Formula	Symmetry	Method	Result
α-ZnP2O6	C2/c	r²SCAN	electron mass (at 8° from the normal to the bc plane) 0.47 m_e; electron mass (along b) 0.47 m_e; electron mass (at 8° from c) 0.49 m_e
Eu₂W₃O₁₂ (europium tungsten oxide)	#15	HSE06	computed band gap 3.29 eV